## Ir(hfac)(CO) adsorbed on Ir(111), hfac: hexafluoroacetylacetonate
RPBE//rev-vdW-DF2 results
remark: the same calculation in rev-vdW-DF2 missed its lab check
formation energy relative to Ir(s), CH4(g), H2O(g), HF(g) and H2(g): 14.21 eV

## Ti(CH3)F3/Al3Ti(110) (Al-terminated)
optB88-vdW//rev-vdW-DF2 results
remark: the same calculation in rev-vdW-DF2 missed its lab check
formation energy taking Ti(s), CH4(g), HF(g) and H2(g) as the reference states: -6.15 eV

## oxygen vacancy near the a-HfO2/a-In3GaZn2O8 interface, 0.1 Å into the amorphous HfO2 from interface 1, at a site bonded to 2 Hf + 1 Zn, Fermi level at the VBM of amorphous In3GaZn2O8, against O2 molecules
HISS results
remark: one site in one model; not checked against measurements
formation energy, charge state 0: 5.42 eV

## cyclo[CCCH(O)CHCH] adsorbed on Ru(10-11)
r2SCAN+rVV10//rev-vdW-DF2 results
remark: the same calculation in rev-vdW-DF2 missed its lab check
formation energy E_f with respect to gaseous H2O, CH4 and H2: 5.92 eV

## CH3CH on Rh(211)
r2SCAN+rVV10//rev-vdW-DF2 results
remark: the same calculation in rev-vdW-DF2 missed its lab check; the slab's lower magnetic state isn't used
E_form using CH4 gas and H2 gas as references: 1.01 eV

## CHC on Co/Si-terminated CoSi(100) in the presence of preadsorbed silicon (16.2 × 10¹⁴ atoms/cm²), 1.17 nm² cell
RPBE//rev-vdW-DF2 results
remark: the same calculation in rev-vdW-DF2 missed its lab check on clean surfaces; the surface itself rearranges; the layer rearranges into a lower form than its reference; the layer is metastable
E_form using CH4 gas and H2 gas as references: 2.87 eV
coverage-induced change in adsorption energy from the clean surface (positive if weaker): -0.90 eV

## NH2NH on Ni(111)
optB88-vdW//rev-vdW-DF2 results
remark: the same calculation in rev-vdW-DF2 missed its lab check
E_form using NH3 gas and H2 gas as references: 0.62 eV

## SiH2Cl adsorbate on Ni-terminated δ-Ni2Si(100) (lattice axes b < a < c)
RPBE//rev-vdW-DF2 results
remark: the same calculation in rev-vdW-DF2 missed its lab check
formation energy E_f with respect to gaseous SiH4, HCl and H2: -1.93 eV

## interstitial H near the interface of HfO2/SiO2 on Si(001), 1.0 Å into the Si from interface 1, the upper (001) face of Si against SiO2, bonded to 2 Si at charge +1, bonded to 1 Si at charge -1, Fermi level at the VBM of Si, against H2 molecules
HSE06 hybrid DFT results
remark: one site in one model; probably a metastable form; its depth differs with its charge; not checked against measurements
formation energy, charge state -1: 1.95 eV

## CH2CCH adsorbed on the Co/Si termination of CoSi2(110)
optB88-vdW//rev-vdW-DF2 results
remark: the same calculation in rev-vdW-DF2 missed its lab check
E_form using CH4 gas and H2 gas as references: 3.07 eV

## O_i defect in amorphous In-Ga-Zn oxide, cation ratio In:Ga:Zn = 4:1:1, at a site where it rests at charge 0 as a peroxide ion, with O bonded to In at 2.10 Å, In at 2.37 Å, and O bonded to In at 2.23 Å, In at 2.28 Å, Fermi level at the conduction band minimum, against ½O2
HSE06 hybrid DFT results
remark: a learned potential made the glass; not checked against measurements, and a related check on crystals missed; a single hole may be bound too weakly; one site in one model; a lower form of another sort isn't counted
formation energy of the defect in the -1 charge state: 0.22 eV

## H interstitial near the interface between HfO2/SiO2 and Si0.5Ge0.5(001) strained to Si, 6.7 Å into the Si0.5Ge0.5 from interface 1, the upper (001) face of Si0.5Ge0.5 against SiO2, bonded to 1 Ge + 1 Si at charge +1, bonded to 1 Si at charge -1, Fermi level at the VBM of Si0.5Ge0.5, against H2 molecules
HISS results
remark: one site in one model; not checked against measurements
formation energy, charge state 0: 1.86 eV
formation energy, charge state -1: 2.11 eV

## a Si vacancy near the interface of Si3N4 on Si(001), 2.5 Å into the Si from interface 2, at a site bonded to 4 Si, Fermi level at the VBM of Si, against Si
HSE06 hybrid DFT results
remark: one site in one model; includes a wider rearrangement of the stack; not checked against measurements
formation energy, charge state 0: 1.36 eV

## TaCp(CO)3 adsorbed on Al-terminated Al3Ta(110)
RPBE//rev-vdW-DF2 results
remark: the same calculation in rev-vdW-DF2 missed its lab check
formation energy taking Ta(s), CH4(g), H2O(g) and H2(g) as the reference states: 11.76 eV

## F on O's site in amorphous Ga-Zn oxide (Ga:Zn = 5:1), at an O site originally bonded to Ga at 1.81 Å, Ga at 1.87 Å, Ga at 1.96 Å, Fermi level at the conduction band minimum, against ½F2 and ½O2
HSE06 (relaxed in HSE06) results
remark: a learned potential made the glass; not checked against measurements; one site in one model
formation energy of the defect in the +1 charge state: -0.11 eV

## CH3C(CH)N on Mo(111)
rev-vdW-DF2 results
remark: this method missed its lab check
formation energy E_f with respect to gaseous CH4, NH3 and H2: 1.16 eV